First-principles data

initially bare Pd(111), after adsorbing 15.3 Br per nm², 0.79 nm² cell | r2SCAN+rVV10 (remark: a rebuilt layer, which a real surface needn't reach; from a provisional projection; its electronic state is in doubt; r2SCAN+rVV10's magnetism here may be an artefact) | mean ICOHP of the intact back bonds to Pd before the modification (lifted surface Pd bonded to 4 Br of the added atoms): -0.96 eV | mean ICOHP of the intact back bonds to Pd after the modification (lifted surface Pd bonded to 4 Br of the added atoms): -0.14 eV